{"compound": "NiPt3Zn2", "space_group": "P4/mmm", "method": "r²SCAN", "Ni 3d PDOS at E_F (states/eV/Ni atom)": 0.87, "Pt 5d PDOS at E_F (states/eV/Pt atom)": 0.33, "Zn 3d PDOS at E_F (states/eV/Zn atom)": 0.007}